{"compound": "SnAgIn", "space_group": "P4/nmm, no. 129", "method": "GGA-PBEsol", "bulk modulus [GPa]": 64}